{"compound": "amorphous oxide with a metal composition of In:Ga:Zn = 2:1:1", "system": "O atom (bonded to 2 In and 2 Zn; 3.53 Å from the defect) at an O vacancy (charge +2; the missing O was bonded to 2 In and 2 Zn; nearest metals Zn at 2.2 Å, Zn at 2.4 Å, In at 2.5 Å, In at 2.7 Å and Ga at 2.9 Å)", "method": "DFT (r2SCAN)", "remark": "such values missed their lab check; a learned potential made the glass; includes a lasting rearrangement of the glass", "quadrupole coupling C_Q of ¹⁷O [MHz]": -2.43, "field-gradient asymmetry η": 0.76}
{"compound": "hydrogen-terminated Si(001) 2×1 surface", "system": "band of the bend of SiH bonded to three Si (the higher in wavenumber of 2 such; one mode per cell) at the reacting site after the step BH3(g) + H* → BH2* + H2(g) (at a surface Ge atom next to Si), in-plane cell area of 2.4 nm²", "method": "r2SCAN+rVV10", "remark": "the product may have lower forms", "share of the named motion in the band [%]": 80}
{"compound": "surface reaction MoF₂_ads + H_ads → MoF_ads + HF_ads on Si-terminated tetragonal MoSi₂(112)", "method": "r2SCAN+rVV10//rev-vdW-DF2", "remark": "this method puts whole depositions too far uphill; the surface itself rearranges", "reaction energy (each species adsorbed separately) [eV]": -0.16}
{"compound": "gaseous SnCl3(NEt2)⁺", "system": "doublet, cation of: trichloro(diethylamido)tin", "method": "ωB97X-D3(BJ)", "remark": "the ion is at best metastable", "Sn-Cl distance (center to ligand) [Å]": 2.254, "Sn-N distance [Å]": 2.130, "smallest Cl-Sn-Cl angle [degrees]": 113, "largest Cl-Sn-Cl angle [degrees]": 116, "smallest Cl-Sn-N angle [degrees]": 103, "largest Cl-Sn-N angle [degrees]": 106}
{"compound": "a-SiO₂ slab with 4.1 surface OH per nm²", "system": "reaction [C6H4N3]* + Hf(NMe2)4 → NMe2* + [C6H4N3]Hf(NMe2)3 (Hf(NMe2)4 = tetrakis(dimethylamido)hafnium) at a full inhibitor layer of benzotriazole (bound by benzotriazole + OH* → C6H4N3* + H2O; 2.1 per nm²), less one molecule per cell,, 1.45 nm² surface unit cell, gas-phase pressure of 10 Pa", "method": "transition-state theory on ωB97M-V//r2SCAN+rVV10", "remark": "not checked against measurements; an unconfirmed saddle; one patch of a glass that a learned potential made; the reference layer relaxed to a lower form; the slab has a lower form; with estimated vibrations", "log10 of the net rate per site in s⁻¹, ignoring competing reactions (150 °C)": 4.1, "log10 of the net rate per site in s⁻¹, ignoring competing reactions (250 °C)": 4.0, "log10 of the net rate per site in s⁻¹, ignoring competing reactions (350 °C)": 3.3}
{"compound": "Rh", "space_group": "Fm3̄m", "system": "freestanding 1.71-nm-thick (100)-oriented thin film, 9 monolayers", "method": "DFT (r2SCAN)", "density of states at the Fermi level [states/(eV atom)]": 1.28}
{"compound": "cyclo[C(C(CH2)2)CH(O)CHC(CH2)CHCH] adsorbed on Ru(0001)", "method": "rev-vdW-DF2", "remark": "this method missed its lab check", "formation energy (against CH4(g), H2O(g) and H2(g)) [eV]": 7.05}
{"compound": "Si-terminated Mo₅Si₃(110) with an adlayer of C₆H₆", "system": "in-plane cell area 1.68 nm²", "method": "optB88-vdW//rev-vdW-DF2", "remark": "not checked against measurements", "mean adsorption energy per adsorbate (negative if bound) (0.6 per nm²) [eV]": -0.60, "mean adsorption energy per adsorbate (negative if bound) (1.2 per nm²) [eV]": -0.62, "mean adsorption energy per adsorbate (negative if bound) (1.8 per nm²) [eV]": -0.65, "mean adsorption energy per adsorbate (negative if bound) (2.4 per nm²) [eV]": -0.68, "mean adsorption energy per adsorbate (negative if bound) (3.0 per nm²) [eV]": -0.59, "mean adsorption energy per adsorbate (negative if bound) (3.6 per nm²) [eV]": -0.63}
{"compound": "amorphous oxide with a metal composition of In:Ga:Zn = 3:1:1", "system": "In atom (bonded to 6 O at 2.10 to 2.34 Å), pristine, quenched model 3", "method": "LAK on r2SCAN geometries", "remark": "such values missed their lab check, which had only other elements; a learned potential made the glass; the sign means little, as η is near 1", "quadrupole coupling C_Q of ¹¹⁵In [MHz]": -147}
{"compound": "reaction AlH2(dmap)* → AlH2* + dmap* on Cu(111)", "system": "dmap: 1-dimethylamino-2-propoxide", "method": "r2SCAN+rVV10//rev-vdW-DF2", "remark": "the same calculation in rev-vdW-DF2 missed its lab check; only an estimate, as no saddle converged; further bonds break past the saddle", "activation barrier from the adsorbed reactant [eV]": 2.12, "energy of the transition state relative to the gas-phase reactant [eV]": -0.01}
{"compound": "fluorinated β-Ga2O3(010), with 2.9 terminal F and 8.7 bridging F per nm²", "system": "etch step *GaF3 + HCl(g) → *GaF3-Cl + H (on 1 O) (HCl splitting its H-Cl bond), simulation cell of 1.37 nm²", "method": "r2SCAN+rVV10", "remark": "the surface is metastable, as it has a lower form", "highest occupied level of the slab (before the step, relative to vacuum) [eV]": -8.95, "lowest unoccupied level of the slab (before the step, relative to vacuum) [eV]": -5.68, "change in the cell's outward dipole (at the transition state, from the surface before the step) [e Å]": -0.28}
{"compound": "the gas-phase reaction Al(SiMe3)Cl2 → AlCl2 + SiMe3", "method": "a collision-limit estimate on CCSD(T)//PBE0-D3(BJ)", "remark": "not checked against measurements", "log10 of an upper bound on the high-pressure rate constant in s⁻¹ (200 °C)": -14.8, "log10 of an upper bound on the high-pressure rate constant in s⁻¹ (300 °C)": -9.0, "log10 of an upper bound on the high-pressure rate constant in s⁻¹ (400 °C)": -4.9}